| Crystal | Symmetry | Case | Functional | Remark | Result |
|---|---|---|---|---|---|
| heavily B-doped diamond (Fd-3m, doping concentration 2.8 × 10²¹ cm⁻³, 1.56% of C lattice sites) | - | periodic charge-neutral doping, pristine r2SCAN lattice constants, SOC not included | HSE06 on r2SCAN geometries | this method missed its lab check | calculated ΔEg (undoped host, same hole density, jellium background) -0.054 eV; optical mass of the pristine host at the same hole density with compensating jellium 0.506 m_0; unscreened free-carrier plasma energy of the dopant-free host under p-type jellium doping to the same carrier concentration 2.75 eV |
| isolated system of one neutral manganese atom and one neutral silver atom | - | b = 0 trajectory on the lowest electronic state found, as a function of relative translational energy | scalar-relativistic PBE0 | not checked against measurements | internuclear separation at closest approach for E = 1000 eV 0.604 Å; internuclear separation at closest approach for E = 3000 eV 0.4255 Å |
| fourth transition state in the aqueous cleavage of the Si-N bond of Si(NH2)2(OH)-N(SiH3)2 (a cluster model of silicon nitride) by water (helped by H3PO4) | - | 3 further explicit waters, etchant at 1 mol/L, associative path; at this point: H transfer | ωB97M-V/SMD//B3LYP-D4 | - | WBI(Si–N_leaving) 0.62; partial charge on the central Si from IAO population analysis 1.75 e; q_IAO(leaving N) -1.32 e |
| Cl-covered Si(001)-2×1, with one Ge atom just under the site | - | reaction GeH4(g) + Cl* → H* + GeH3Cl(g) (exchange with a surface group; the two bonds swap partners) at a surface Si atom, 2.36 nm² cell | transition-state theory on ωB97M-V//r2SCAN+rVV10 with a CCSD(T) cluster correction | not checked against measurements | lg(r/s⁻¹) per free surface site, gas → TS, 1 Torr, 400 °C -9.9; lg(r/s⁻¹) per free surface site, gas → TS, 1 Torr, 600 °C -6.8; lg(r/s⁻¹) per free surface site, gas → TS, 1 Torr, 800 °C -4.9; lg(r/s⁻¹) per free surface site, gas → TS, 1 Torr, 1000 °C -3.6 |
| first transition state for Sn-O bond cleavage by HF with H3O⁺ in the SnO2 cluster model Sn(OH)3-OSn(OH)3 in water | - | 3 further explicit waters, etchant at 1 mol/L, its parts already together, a path on which the metal first binds the new group; at this point: Sn-F forms | ωB97M-V/SMD//B3LYP-D4 | - | WBI(Sn–O_leaving) 0.47; partial charge on the central Sn from IAO population analysis 2.00 e; q_IAO(leaving O) -0.83 e; Sn-F Wiberg bond order (forming bond) 0.05 |
| bare Si(001)-2×1 surface | - | reaction P (adatom) + Si (top layer) → P (top layer) + Si (adatom) (an adatom's exchange into the top layer), in-plane supercell area 2.36 nm² | transition-state theory on r2SCAN+rVV10 | not checked against measurements; a bare dimer is flat rather than buckled in some state; a lower path may exist; a structure isn't fully relaxed; its electronic state is in doubt; the path was followed in a higher electronic state | log k (base 10, s⁻¹), 400 °C 1.0; log k (base 10, s⁻¹), 600 °C 3.7; log k (base 10, s⁻¹), 800 °C 5.4; log k (base 10, s⁻¹), 1000 °C 6.6 |
| ionizing collision of an electron with a free SiH(OSiH3) molecule producing Si(OSiH3) + H⁺ + 2e | - | - | ωB97M-V//ωB97X-D3(BJ) | not checked against measurements | 0 K thermochemical threshold energy 16.64 eV |
| Si(111) surface with H termination | - | reaction GeH4(g) + H* → GeH3* + H2(g) (exchange with a surface group; the molecule's Ge atom gives one of its own H atoms to the leaving group, and takes the surface's) at a surface Si atom, in-plane supercell area 1.15 nm² | HSE06-D3(BJ)//r2SCAN+rVV10 | not checked against measurements | adsorption energy of the reactant before it reacts (negative values mean binding) -0.22 eV; reaction energy from separated reactants to separated products -0.44 eV; energy of reaction from isolated reactants to adsorbed products, before any product desorbs -0.48 eV; energy cost of desorbing the gaseous product from the surface 0.05 eV |
| H-terminated Ru(0001) with one H atom in every fcc hollow | - | reaction Ru(EtCp)2 → C14H17Ru* + H* (by C-H scission; Ru(EtCp)2 = bis(ethylcyclopentadienyl)ruthenium), in-plane cell area 1.01 nm² | optB88-vdW//r2SCAN+rVV10 | not checked against measurements | final-state energy with products adsorbed, relative to reactants at infinite separation 0.69 eV |
| a-InGaZnO (In:Ga:Zn = 2:1:3) | - | O atom (bonded to 1 In, 1 Ga and 2 Zn at 1.89 to 2.52 Å), quenched structure 1, no defects | r²SCAN | such values missed their lab check; a learned potential made the glass; the sign means little, as η is near 1 | C_Q(¹⁷O) 3.41 MHz; asymmetry parameter η of the electric field gradient tensor 0.91 |
| RhSi | P213 | free-standing 0.81 nm thick (111) film, 12 atomic layers, unlike faces with the top one Rh-terminated and cut 0.81 Å above the next Si layer | RPBE on rescaled r2SCAN geometries | - | g(EF), electronic density of states per atom at the Fermi level 0.720 states/(eV atom) |
| surface-fluorinated wurtzite ZnO(10-10), θ(F) = 11.9 nm⁻² | - | reaction Zn(CF3COO)* + F* + CF3COOH(g) → Zn(CF3COO)2* + HF(g) at a top Zn atom (originally bonded to 4 F and 1 O), 1.34 nm² slab cell | rev-vdW-DF2//r2SCAN+rVV10 | not checked against measurements; the surface is metastable, as it has a lower form | reaction energy of the ligand's uptake -0.72 eV |
| interstitial H near the interface of Al2O3 on As-terminated In0.5Ga0.5As(001) | - | 0.3 Å into the amorphous Al2O3 from interface 2, the lower As-terminated (001) face of In0.5Ga0.5As against Al2O3, bonded to 1 O at charge +1, bonded to 2 Al at charge -1 | HISS | one site in one model; includes a wider rearrangement of the stack; the H stays a proton, with its electrons on the stack's own atoms; its depth differs with its charge; the same calculation in HSE06 missed its lab check | effective electron correlation energy, U_eff, of the defect in charge state 0 -0.64 eV |
| gaseous AuCl3 | - | name: gold trichloride | ωB97M-V without VV10//ωB97X-D3(BJ) | not checked against measurements | electronic contribution to the mean static polarizability 13.0 Å^3 |
| gas-phase dissociative ionization e⁻ + Hf(NMe2)(OH) → Hf(OH) + NMe2⁺ + 2 e⁻ | - | - | ωB97M-V//ωB97X-D3(BJ) | not checked against measurements; a ground state's spin is unsure; the ion is taken intact, though it has a lower isomer | 0 K thermochemical threshold energy 12.67 eV |
| amorphous HfO2 surface with an OH density of 6.7 nm⁻² | - | reaction Zr(NMe2)4 → ZrC8H24N4(H)* (in which the surface's O-H bond parts, with what it took from the surface in brackets; Zr(NMe2)4 = tetrakis(dimethylamido)zirconium), in-plane cell area 1.19 nm² | rev-vdW-DF2//r2SCAN+rVV10 | not checked against measurements; one patch of a glass that a learned potential made | final-state energy with products adsorbed, relative to reactants at infinite separation -2.48 eV |